Computed values

Crystal; Symmetry; Case; Method; Remark; Result
monoclinic NdZr₃Ta₂; Pm; spin-restricted; r²SCAN; -; volume 24 Å3/atom
tetragonal Ru₄AlSi₃; I4/mmm; -; PBEsol+DMFT at 600 K with a fixed double counting; -; magnetic-ion character at the poorer band edge in DMFT, set to 0 if gapless or if a wide band determines the gap 0.00 %
Mo2O2BrCl5; Pc; -; r2SCAN+U+rVV10; -; "density 3.50 g/cm^3; ΔE vs. competing phases 20 meV per atom"
monoclinic NiAs₂S₄; P2₁/c; -; r2SCAN+rVV10; -; volume 20 Å3/atom
rhombohedral Hf₄Mn₃Zn₆; R3̄m; -; r²SCAN; -; "density 10.05 g/cm^3; atomization energy per atom 3.59 eV atom⁻¹; electronic DOS g(EF) 0.478 per eV per atom"
Tm5ZrMnCo9Si2; P3m1; -; r²SCAN; -; bulk modulus K 131 GPa
LiCuMn3Te4; Pna21; element: Mn; PBEsol+U+V (U and V by linear response); -; PBEsol+U+V max. site moment 4.62 μ_B
Sc3Co4Pd2In2Sn; Immm; -; BEEF-vdW; -; "density 7.89 g/cm^3; electronic DOS g(EF) 0.38 per eV per atom"
SrW5Si3; Pmma; -; r²SCAN; -; "density 11.27 g/cm^3; ΔE vs. competing phases 62 meV per atom; atomization energy per atom 6.35 eV atom⁻¹; electronic DOS g(EF) 0.33 per eV per atom"
tetragonal Mn₂RhGe; I4̄m2; -; r²SCAN; -; net magnetization 0.0 μ_B/atom
tetragonal KTcAs; P4/nmm; -; HSE; -; theoretical electronic band gap 0.0 eV
orthorhombic MgInMoO₄; Imma; -; r2SCAN+U; -; "maximum atomic magnetic moment μ_max 1.74 μ_B; spontaneous magnetization 0.00 T; energetic preference for ferromagnetism over the lowest-lying alternative ordering -100 meV per magnetic atom"
monoclinic SrAgNbO₄; Cc; -; r²SCAN; -; theoretical electronic band gap 0.4 eV
trigonal Ti₂Ga₂N; P3̄m1; -; r²SCAN; -; "density 5.93 g/cm^3; ΔE vs. competing phases 46 meV per atom; atomization energy per atom 5.01 eV atom⁻¹; electronic DOS g(EF) 0.34 per eV per atom"
CaZnHf2N4; P63mc; -; r²SCAN; -; net magnetization 0.0 μ_B/atom
monoclinic Pb₃Se₄; C2/m; -; r2SCAN+rVV10; -; volume 29 Å3/atom
orthorhombic Rh₅As₂; Cmcm; -; r2SCAN+rVV10; the magnetic order is undecided; net magnetization 0.0 μ_B/atom
tetragonal TaMn; P4/nmm; -; r²SCAN; -; "shear modulus G 63 GPa; Young's modulus E 164 GPa"
trigonal Ag₂MnSe₃S; P3m1; -; r2SCAN+rVV10; -; volume 21 Å3/atom
hexagonal CoNi₆Ga (0001); P6̄m2; -; GGA-PBEsol; -; surface energy σ 1.9 J/m2
tetragonal Ba₃HfO₅; P4/nmm; -; r²SCAN; -; E_form -3.3 eV atom⁻¹
Co5Ni; P-62m; double counting: fixed, bands: r2scan, kelvin: 300; r2SCAN+DMFT at 300 K with a fixed double counting, paramagnetic; -; "gap in the paramagnetic DMFT spectral function 0.0 eV; largest long-lived local moment along one axis in paramagnetic DMFT 0.50 μ_B; maximum DMFT instantaneous local moment √⟨m_z²⟩ 1.56 μ_B"
monoclinic Sr₂LuMn₂FeO₉; P2₁/c; -; r2SCAN+U; -; volume 11 Å3/atom
triclinic W₃Se₅S₅; P1; -; G0W0 with spin-orbit coupling; -; theoretical electronic band gap 2.0 eV
rhombohedral Ni₄Pt₃; R3; -; r²SCAN; -; "maximum atomic magnetic moment μ_max 0.93 μ_B; spontaneous magnetization 0.58 T; abs((N_↑ − N_↓)/(N_↑ + N_↓)) at EF 74 %; energetic preference for ferromagnetism over the lowest-lying alternative ordering 68 meV per magnetic atom"
CoRuO2(BO3); P-3; -; r2SCAN+U; -; "density 5.38 g/cm^3; ΔE vs. competing phases 96 meV per atom; electronic DOS g(EF) 0.32 per eV per atom"
Ba2NiPdO5; P2/m; -; r2SCAN+U; the magnetic order is undecided; net magnetization 0.0 μ_B/atom
rhombohedral Ag₂IrWO₆; R3̄; -; r²SCAN; -; net magnetization 0.1 μ_B/atom
orthorhombic ZrFeSn₂; Cmcm; -; r²SCAN; -; "maximum atomic magnetic moment μ_max 2.36 μ_B; spontaneous magnetization 0.00 T; abs((N_↑ − N_↓)/(N_↑ + N_↓)) at EF 0.00 %; energetic preference for ferromagnetism over the lowest-lying alternative ordering -133 meV per magnetic atom"
Sc9O3N7; Cm; -; HSE; -; theoretical smallest direct gap 1.78 eV
trigonal BaSr₃Ag₄Bi₄ (101̄2); P3̄m1; -; r2SCAN+rVV10; -; surface energy σ 0.7 J/m2
triclinic CoScZrO₅; P1̄; -; r2SCAN+U; -; ΔE vs. competing phases 27 meV per atom